First-principles data

compound & system & method & remark & result \\
\hline
rupture of the silicon–silicon bond in a SiH(SiH₃)₂-SiH₃ cluster representing silicon by HO₂⁻ in aqueous medium without loss of the oxygen–oxygen bond & with 3 extra explicit water molecules and 1 M etchant, via an associative route other than the lowest route identified & ωB97M-V/SMD//B3LYP-D4 & this method missed its lab check & Gibbs free energy barrier at 25 °C (largest rise from the reactants or any preceding minimum) 85.3 kJ/mol \\
reaction of NH₂OH, via its O atom, with the WO₃ cluster model WO₂(OH)-OWO₂OH that breaks the W–O bond in aqueous solution & explicit solvation by 3 extra H2O, etchant conc. 1 M, alternate mechanism to the lowest found, via initial addition of the new ligand to the metal & ωB97M-V/C-PCM//B3LYP-D4 & this method missed its lab check; the metal has fewer neighbors than in many solids, so may react far more easily than its film; the metal may hold too few waters; ωB97M-V's barriers on metals are below measured ones; forms with a further bridge, which can be much lower, were left out & Gibbs free energy barrier at 25 °C (largest rise from the reactants or any preceding minimum) 113.3 kJ/mol \\
SiH(SiH₃)₂-F + H2O (aqueous Si-F cleavage assisted by HF, cluster model of halogen-etched Si) & 1 M etchant, +3 explicit H2O, direct reaction, no adduct formed & r2SCAN-D4/SMD//B3LYP-D4 & this method missed its lab check & Gibbs free energy barrier at 25 °C (largest rise from the reactants or any preceding minimum) 60.3 kJ/mol; per-bond log10 TST rate (rate in s⁻¹) for 1 M etchant at T = 25 °C 2.2 \\
hydrolytic ring opening of the silicon nitride model cluster Si(OH)₂NH(SiH₂NH) at the Si–N bond of Si(OH)₂-NH with H₃PO₄ assistance in aqueous solution & extra explicit waters: 3, etchant: 1 M, mechanism: associative & PBE0-D3(BJ)/SMD//B3LYP-D4 & this method missed its lab check; ωB97M-V's Si-N barriers are far below those from measured etch rates & Gibbs free energy barrier at 25 °C (largest rise from the reactants or any preceding minimum) 15.8 kJ/mol; per-bond log10 TST rate (rate in s⁻¹) for 1 M etchant at T = 25 °C 10.0 \\
Si-H oxidation of Si(OH)₂F-H by H₂O₂(aq) & 3 additional explicit water molecules, 1 M etchant, stepwise oxidation, alternative to the lowest pathway found & ωB97M-V/C-PCM//B3LYP-D4 & this method missed its lab check & Gibbs free energy barrier at 25 °C (largest rise from the reactants or any preceding minimum) 106.6 kJ/mol \\
the aqueous cleavage of the Si-N bond of Si(NH2)3-N(CH3)SiH3 (a cluster model of SiCN) by HF with H3O⁺ & 3 further explicit waters, etchant at 1 mol/L, its parts already together, an alternative to the lowest path found, associative path & r2SCAN-D4/SMD//B3LYP-D4 & this method missed its lab check; ωB97M-V's Si-N barriers are far below those from measured etch rates & Gibbs free energy barrier at 25 °C (largest rise from the reactants or any preceding minimum) 42.7 kJ/mol \\
acid-mediated hydrolysis of the silicon–fluorine bond by aqueous H₃O⁺ on a halogen-etched silicon surface modeled as a Si(SiH₃)₃–F cluster & 1 M etchant, +3 explicit H2O, direct reaction, no adduct formed & DLPNO-CCSD(T)/CBS//B3LYP-D4 plus ωB97M-V/SMD solvation & this method missed its lab check; a structure keeps a stray imaginary mode; rough, as its top isn't a saddle; probably too high, as the hydronium must stay beside the bond & Gibbs free energy barrier at 25 °C (largest rise from the reactants or any preceding minimum) 97.5 kJ/mol; per-bond log10 TST rate (rate in s⁻¹) for 1 M etchant at T = 25 °C -4.3 \\
aqueous Si–N cleavage of the SiF₃-NH₂ cluster model of SiN_x with water as the reactant and H₃PO₄ as the promoter & with 3 extra explicit water molecules and 1 M etchant, via an associative route other than the lowest route identified & ωB97M-V/SMD//B3LYP-D4 & this method missed its lab check; ωB97M-V's Si-N barriers are far below those from measured etch rates & Gibbs free energy barrier at 25 °C (largest rise from the reactants or any preceding minimum) 66.3 kJ/mol \\
the aqueous cleavage of the Ge-O bond of Ge(OH)3-OSiH3 (a cluster model of SiGe's oxide) by HF & 3 further explicit waters, etchant at 1 mol/L, associative path & ωB97M-V/SMD//B3LYP-D4 & this method missed its lab check & Gibbs free energy barrier at 25 °C (largest rise from the reactants or any preceding minimum) 34.7 kJ/mol; per-bond log10 TST rate (rate in s⁻¹) for 1 M etchant at T = 25 °C 6.7; decimal logarithm of the second-order Eyring rate coefficient per bond in dm³ mol⁻¹ s⁻¹ at 25 °C and infinite dilution 6.7 \\
aqueous cleavage of the Ti-N bond of Ti(OH)3-NH2 (a cluster model of the oxidised surface of a nitride of Ti) by HO2⁻ (keeping its O-O bond) & microsolvated by 3 extra waters, 1 mol/L etchant, metal binds the entering ligand first & PBE0-D3(BJ)/SMD//B3LYP-D4 & this method missed its lab check; the metal has fewer neighbors than in many solids, so may react far more easily than its film; the metal may hold too few waters; ωB97M-V's barriers on metals are below measured ones & Gibbs free energy barrier at 25 °C (largest rise from the reactants or any preceding minimum) 41.6 kJ/mol; per-bond log10 TST rate (rate in s⁻¹) for 1 M etchant at T = 25 °C 5.5 \\
the aqueous cleavage of the Ge-H bond of Ge(SiH3)F2-H (a cluster model of SiGe) by OH⁻ & 3 further explicit waters, etchant at 1 mol/L, an alternative to the lowest path found, associative path & ωB97M-V/C-PCM//B3LYP-D4 & this method missed its lab check; rough, as a constrained structure stands in for a saddle; ωB97M-V's barriers for Ge and SiGe are far above those from measured etch rates & Gibbs free energy barrier at 25 °C (largest rise from the reactants or any preceding minimum) 125.8 kJ/mol \\
wet chemical oxidation of the Ge-Si bond in SiGe (cluster model GeH₂(OH)-SiH₃) by HO₂⁻ in water & stepwise oxidation mechanism, 3 additional explicit waters, etchant concentration 1 mol/L & r2SCAN-D4/SMD//B3LYP-D4 & this method missed its lab check; ωB97M-V's barriers for Ge and SiGe are far above those from measured etch rates & Gibbs free energy barrier at 25 °C (largest rise from the reactants or any preceding minimum) 20.2 kJ/mol; per-bond log10 TST rate (rate in s⁻¹) for 1 M etchant at T = 25 °C 9.3 \\